First-principles data

Calculations on intergranular diffusion of O along the Σ9 (114)[1-10] symmetric tilt boundary in bcc W with r²SCAN (remark: this method missed its lab check) yield a migration barrier of the interstitial O (along [1-10]) of 0.99 eV and a migration barrier of the interstitial O (along [22-1]) of 3.11 eV.
With RPBE, we obtain for O diffusion along the Σ11 (113)[1-10] symmetric tilt grain boundary in fcc Ag (remark: the same calculation in r2SCAN missed its lab check) a migration barrier of the interstitial O (along [1-10]) of 0.58 eV and a migration barrier of the interstitial O (along [33-2]) of 0.60 eV.
With RPBE, we obtain for O diffusion along the coincidence interface of Mo(110) with N-terminated wurtzite AlN(000-1) (periodic interface cell with 6:5 surface cells, 19.5° between the lattices, AlN strain 1.4% × -0.6%) (remark: the same calculation in r2SCAN missed its lab check; an idealized interface) a migration barrier of the interstitial O (along [-111]) of 1.73 eV and a migration barrier of the interstitial O (along [1-12]) of 1.73 eV.